Simulation summary

At the LDA level, cubic O4 Si1 Sn1 in F-43m, cubic shows a bulk modulus of 111 GPa.